* amorphous HfO2 between TaN(001) electrodes with 4.8 more O per nm², N atom (bonded to 5 Ta at 2.10 to 2.23 Å; 3.1 Å from the defect's centre; in the electrode's outer plane) at Si on Hf's site (3.0 Å into the amorphous HfO2 from the electrode's outer plane) in a stack: LAK ΔSCF on r2SCAN geometries (remark: atoms' shifts narrowly missed their lab check; one small model of the interface; the stack has a lower, rebuilt form; includes a wider rearrangement of the stack) Fermi-level-referenced N 1s binding energy (calibrated with one measured line) 397.65 eV, ΔBE of N 1s (reference: mean line inside the electrode, defect absent) -0.32 eV
* monoclinic ZrO2 in P21/c, La on Zr's site next to a vacancy of O, in its lowest form at each charge: DD-r2SCAN (remark: not checked against measurements) lowest principal value of the defect elastic dipole, q = +1, Fermi energy at the valence-band maximum (expansion positive) 4.7 eV, median eigenvalue of Pij for q = +1 and EF = Ev (positive = lattice expansion) 12.2 eV, largest principal value of the elastic dipole tensor in charge state +1 with the Fermi level at the VBM (positive for lattice expansion) 15.8 eV
* Pd2Si in P-62m, Sb on Pd's site, the lowest of the inequivalent sites, rich limits set by the pure elements or spontaneous vacancies, ignoring other compounds: r2SCAN (remark: not checked against measurements) dissolution energy of Sb from bulk Sb (Pd-rich) 1.96 eV, dissolution energy of Sb from bulk Sb (Si-rich) 0.92 eV
* bixbyite Sc2O3, Ru at the Sc position (Ru_Sc), 8a site, CN = 6 (O), d_avg = 2.12 Å: r2SCAN with HSE06 band edges (remark: a charge may not be stable; a further charge may be stable) lowest stable charge state -4 e
* Si–Si bond rupture in aqueous medium with F⁻ as the etching species (silicon represented by the cluster SiF3–SiH2F), with 3 extra explicit water molecules and 1 M etchant, via an associative route: LC-ωPBE-D3(BJ)/SMD//B3LYP-D4 (remark: this method missed its lab check) Gibbs free energy of the first intermediate (adduct) relative to the separated reactants at 25 °C -31.1 kJ mol⁻¹, Gibbs free energy of TS2 (Si–O bond formation) relative to the separated reactants at 25 °C -15.5 kJ mol⁻¹, relative Gibbs energy of the adduct INT2 (25 °C, separated reactants as zero) -22.2 kJ mol⁻¹, relative free energy ΔG of the bond-cleaved intermediate Int3 bearing a new group on the centre at 25 °C (separated reactants taken as zero) 31.9 kJ mol⁻¹, G(TS4) − G(separated reactants) at 25 °C (TS4 involving 2 H transfers) 39.8 kJ mol⁻¹, Gibbs free energy of the product complex relative to the separated reactants at 25 °C -139.5 kJ mol⁻¹
* WN in Pm-3m, Hf at the W position (Hf_W), element-rich limits at μi = μi(pure element) or where a vacancy formation energy reaches zero, other compounds neglected: PBEsol on r2SCAN geometries (remark: not checked against measurements) dissolution energy of Hf from bulk Hf (W-rich) -0.90 eV, dissolution energy of Hf from bulk Hf (N-rich) -1.99 eV
* wurtzite AlN in P63mc, Li on Al's site next to Li on Al's site, charge -1, spin 1/2, about C1 symmetry: r2SCAN on HSE06 geometries (remark: the ground state is unsure) spin population summed over all Al atoms 0.04 electrons, spin population summed over all Li atoms 0.05 electrons, spin population summed over all N atoms 0.91 electrons
* initial complex of SiH3N(CH3)2 with BBr3 on the gas-phase ligand-exchange pathway to SiH2BrN(CH3)2 + BHBr2, S = 0: ωB97X-D3(BJ) entropy change from the isolated reactants at 298 K and 1 bar -196.4 J/(mol K), r_N–B (extra reactant–reactant bond) 1.61 Å, Mayer bond order of the additional N–B bond between the two reactants 0.84, Hirshfeld partial charge summed over the first reactant's atoms 0.33 e